Calculations on an O atom (bonded to 2 In and 2 Ga; 3.56 Å from the defect) at an O vacancy (charge +2; the missing O was bonded to 1 In and 2 Ga; nearest metals Ga at 2.1 Å, In at 2.1 Å, Ga at 2.2 Å, Ga at 2.6 Å and Ga at 3.4 Å) in indium gallium oxide (amorphous, 1 In per 2 Ga) with r2SCAN (remark: not checked against measurements; a learned potential made the glass; without the cell's charged background, about 0.2 eV higher per unit of positive charge; with the core hole its sign may differ) yield an initial-state ΔBE(O 1s) vs. the O mean in the defect-free film of 0.43 eV and an initial-state ΔBE(O 1s) vs. the same atom without the defect of 0.21 eV.
With r2SCAN, we obtain for an O atom (bonded to 1 Ga and 3 Zn; 3.32 Å from the defect) at an O vacancy (charge 0; the missing O was bonded to 1 Ga and 2 Zn; nearest metals Zn at 1.4 Å, Ga at 1.7 Å, Zn at 1.9 Å, Ga at 3.1 Å and Ga at 3.4 Å) in gallium zinc oxide (amorphous, 1 Ga per 1 Zn) (remark: not checked against measurements; a learned potential made the glass; with the core hole its sign may differ) an initial-state ΔBE(O 1s) vs. the O mean in the defect-free film of 0.02 eV and an initial-state ΔBE(O 1s) vs. the same atom without the defect of 0.21 eV.
With r2SCAN, we obtain for an O atom (bonded to 3 Ga; 3.03 Å from the defect) at an O vacancy with one H 3.5 Å away (charge -1; as H on metal; the missing O was bonded to 2 Ga and 1 Zn; the metals nearest to the vacant site are Ga at 1.3 Å, Ga at 1.8 Å, Zn at 2.1 Å, Ga at 3.2 Å and Ga at 3.5 Å) in gallium zinc oxide (amorphous, 2 Ga per 1 Zn) (remark: not checked against measurements; a learned potential made the glass; metals trap two of the electrons; without the cell's charged background, about 0.2 eV higher per unit of positive charge; with the core hole its sign may differ) an initial-state ΔBE(O 1s) vs. the O mean in the defect-free film of -0.73 eV and an initial-state ΔBE(O 1s) vs. the same atom without the defect of -0.04 eV.
With r2SCAN, we obtain for an O atom (bonded to 3 In and 1 Zn; 2.97 Å from the defect) at two interstitial H from a split H2 (charge 0; as one H on metal and a hydroxyl; the metals nearest to either H are Zn at 1.8 Å, In at 2.0 Å, Zn at 2.5 Å, In at 2.6 Å and In at 2.6 Å) in indium zinc oxide (amorphous, 2 In per 1 Zn) (remark: not checked against measurements; a learned potential made the glass; with the core hole its sign may differ) an initial-state ΔBE(O 1s) vs. the O mean in the defect-free film of 0.42 eV and an initial-state ΔBE(O 1s) vs. the same atom without the defect of 0.14 eV.
Calculations on an O atom (neighbours In at 2.09 Å (which has 5 O), In at 2.22 Å (6 O), In at 2.29 Å (6 O), In at 2.31 Å (6 O)) in indium zinc oxide (amorphous, 1 In per 2 Zn) (quenched, defect-free, sample ID 6) with r2SCAN (remark: not checked against measurements; a learned potential made the glass) yield an initial-state ΔBE(O 1s) vs. the O mean in the defect-free film of -0.09 eV.
With r2SCAN, we obtain for an O atom (bonded to 1 In, 1 Ga and 1 Zn; 3.57 Å from the defect) at interstitial H (charge +1; as a hydroxyl; nearest metals In at 2.7 Å, In at 2.8 Å, Zn at 2.9 Å, Zn at 2.9 Å and Ga at 3.1 Å) in a-In–Ga–Zn–O with cation ratio In:Ga:Zn = 1:1:2 (remark: not checked against measurements; a learned potential made the glass; without the cell's charged background, about 0.2 eV higher per unit of positive charge; with the core hole its sign may differ) an initial-state ΔBE(O 1s) vs. the O mean in the defect-free film of 0.28 eV and an initial-state ΔBE(O 1s) vs. the same atom without the defect of 0.05 eV.
With r2SCAN, we obtain for an O atom (neighbours Ga at 1.81 Å (which has 4 O), Zn at 1.92 Å (4 O), Zn at 1.97 Å (4 O); 2.63 Å from the defect) at an O vacancy (charge +2; the missing O was bonded to 2 Ga and 2 Zn; nearest metals Ga at 2.0 Å, Zn at 2.4 Å, Ga at 2.8 Å, Zn at 2.9 Å and Zn at 3.3 Å) in a-In–Ga–Zn–O with cation ratio In:Ga:Zn = 1:4:1 (remark: not checked against measurements; a learned potential made the glass; without the cell's charged background, about 0.2 eV higher per unit of positive charge; with the core hole its sign may differ) an initial-state ΔBE(O 1s) vs. the O mean in the defect-free film of -0.10 eV and an initial-state ΔBE(O 1s) vs. the same atom without the defect of 0.55 eV.
With r2SCAN, we obtain for an O atom (bonded to 1 In, 1 Ga and 2 Zn; 3.13 Å from the defect) at an O vacancy holding two H (charge +2; as one H on metal and a hydroxyl; the missing O was bonded to 1 In and 2 Ga; nearest metals Ga at 1.8 Å, In at 2.2 Å, Ga at 2.5 Å, Ga at 3.4 Å and Ga at 3.8 Å) in a-In–Ga–Zn–O with cation ratio In:Ga:Zn = 2:3:1 (remark: not checked against measurements; a learned potential made the glass; without the cell's charged background, about 0.2 eV higher per unit of positive charge; with the core hole its sign may differ) an initial-state ΔBE(O 1s) vs. the O mean in the defect-free film of 0.69 eV and an initial-state ΔBE(O 1s) vs. the same atom without the defect of 0.17 eV.
With r2SCAN, we obtain for an O atom (bonded to 1 Ga and 2 Zn; 3.02 Å from the defect) at an O vacancy holding one H (charge -1; as H on metal; the missing O was bonded to 4 Zn; nearest metals Zn at 1.6 Å, Zn at 1.7 Å, Zn at 1.7 Å, Zn at 2.2 Å and Zn at 3.5 Å) in gallium zinc oxide (amorphous, 1 Ga per 5 Zn) (remark: not checked against measurements; a learned potential made the glass; metals trap two of the electrons, and in HSE06 such forms are almost never as stable as charge +1; without the cell's charged background, about 0.2 eV higher per unit of positive charge; with the core hole its sign may differ) an initial-state ΔBE(O 1s) vs. the O mean in the defect-free film of -0.11 eV and an initial-state ΔBE(O 1s) vs. the same atom without the defect of 0.01 eV.
Calculations on an O atom (neighbours Ga at 1.86 Å (which has 4 O), Ga at 1.89 Å (3 O), In at 2.13 Å (6 O); 2.42 Å from the defect) at an O vacancy holding one H (charge -1; as H on metal; the missing O was bonded to 1 In and 2 Ga; nearest metals Ga at 1.4 Å, Ga at 1.6 Å, In at 2.4 Å, Ga at 2.9 Å and Ga at 3.4 Å) in indium gallium oxide (amorphous, 1 In per 5 Ga) with r2SCAN (remark: not checked against measurements; a learned potential made the glass; metals trap two of the electrons, and in HSE06 such forms are almost never as stable as charge +1; without the cell's charged background, about 0.2 eV higher per unit of positive charge; with the core hole its sign may differ) yield an initial-state ΔBE(O 1s) vs. the O mean in the defect-free film of -0.63 eV and an initial-state ΔBE(O 1s) vs. the same atom without the defect of -0.34 eV.
Calculations on an O atom (bonded to 2 In and 2 Ga; 3.48 Å from the defect) at an O vacancy holding one H (charge -1; as H on metal; the missing O was bonded to 2 In and 2 Ga; nearest metals In at 1.6 Å, In at 2.0 Å, Ga at 2.2 Å, Ga at 3.0 Å and Ga at 3.3 Å) in indium gallium oxide (amorphous, 2 In per 1 Ga) with r2SCAN (remark: not checked against measurements; a learned potential made the glass; it may ionize in a larger cell; metals trap two of the electrons, and in HSE06 such forms are almost never as stable as charge +1; includes a lasting rearrangement of the glass; without the cell's charged background, about 0.2 eV higher per unit of positive charge; with the core hole its sign may differ) yield an initial-state ΔBE(O 1s) vs. the O mean in the defect-free film of 0.26 eV and an initial-state ΔBE(O 1s) vs. the same atom without the defect of 0.05 eV.
With r2SCAN, we obtain for an O atom (bonded to 1 In, 1 Ga and 1 Zn; 3.92 Å from the defect) at interstitial H (charge +1; as a hydroxyl; nearest metals Ga at 2.5 Å, In at 2.7 Å, Ga at 2.9 Å, In at 3.1 Å and Zn at 3.1 Å) in melt-quenched amorphous InGaZnO₄ (quench rate 3 K/ps) (remark: not checked against measurements; a learned potential made the glass; without the cell's charged background, about 0.2 eV higher per unit of positive charge; with the core hole its sign may differ) an initial-state ΔBE(O 1s) vs. the O mean in the defect-free film of 0.34 eV and an initial-state ΔBE(O 1s) vs. the same atom without the defect of 0.18 eV.
Calculations on an O atom (bonded to 3 Ga; 1.66 Å from the defect) at interstitial H (charge -1; as a hydroxyl; nearest metals Ga at 2.4 Å, In at 2.5 Å, In at 2.6 Å, Ga at 2.6 Å and Ga at 2.8 Å) in indium gallium oxide (amorphous, 1 In per 1 Ga) with r2SCAN (remark: not checked against measurements; a learned potential made the glass; it may ionize in a larger cell; metals trap two of the electrons, and in HSE06 such forms are almost never as stable as charge +1; includes a lasting rearrangement of the glass; without the cell's charged background, about 0.2 eV higher per unit of positive charge; with the core hole its sign may differ) yield an initial-state ΔBE(O 1s) vs. the O mean in the defect-free film of 0.24 eV and an initial-state ΔBE(O 1s) vs. the same atom without the defect of 0.12 eV.
With r2SCAN, we obtain for an O atom (bonded to 4 In; 2.76 Å from the defect) at interstitial H (charge -1; as H on metal; nearest metals Zn at 1.7 Å, In at 1.9 Å, In at 2.3 Å, In at 3.1 Å and In at 3.4 Å) in indium zinc oxide (amorphous, 5 In per 1 Zn) (remark: not checked against measurements; a learned potential made the glass; usually not the lowest form at this charge; without the cell's charged background, about 0.2 eV higher per unit of positive charge; with the core hole its sign may differ) an initial-state ΔBE(O 1s) vs. the O mean in the defect-free film of 0.27 eV and an initial-state ΔBE(O 1s) vs. the same atom without the defect of 0.03 eV.
Calculations on an O atom (bonded to 3 In; 2.69 Å from the defect) at an O vacancy with one H 2.5 Å away (charge -1; as H on metal; the missing O was bonded to 3 In; the metals nearest to the vacant site are In at 1.7 Å, In at 2.0 Å, In at 2.5 Å, In at 3.3 Å and In at 4.0 Å) in a-In₂O₃ with r2SCAN (remark: not checked against measurements; a learned potential made the glass; it may ionize in a larger cell; metals trap two of the electrons, and in HSE06 such forms are almost never as stable as charge +1; without the cell's charged background, about 0.2 eV higher per unit of positive charge; with the core hole its sign may differ) yield an initial-state ΔBE(O 1s) vs. the O mean in the defect-free film of 0.04 eV and an initial-state ΔBE(O 1s) vs. the same atom without the defect of 0.04 eV.
With r2SCAN, we obtain for an O atom (bonded to 2 Ga and 2 Zn; 3.53 Å from the defect) at an O vacancy holding one H (charge -1; as H on metal; the missing O was bonded to 1 Ga and 3 Zn; nearest metals Zn at 1.3 Å, Ga at 1.7 Å, Zn at 2.0 Å, Zn at 2.1 Å and Zn at 3.2 Å) in gallium zinc oxide (amorphous, 1 Ga per 2 Zn) (remark: not checked against measurements; a learned potential made the glass; it may ionize in a larger cell; metals trap two of the electrons, and in HSE06 such forms are almost never as stable as charge +1; without the cell's charged background, about 0.2 eV higher per unit of positive charge; with the core hole its sign may differ) an initial-state ΔBE(O 1s) vs. the O mean in the defect-free film of -0.05 eV and an initial-state ΔBE(O 1s) vs. the same atom without the defect of -0.07 eV.